When Nb5VMo6 (space group Immm) is calculated with DFT-r2SCAN, the interband ε2 (0.5 eV) is 63, the interband ε2 (0.75 eV) is 38, the interband ε2 (1 eV) is 30, the interband ε2 (1.25 eV) is 30, the interband ε2 (1.5 eV) is 28 and the interband ε2 (2 eV) is 22.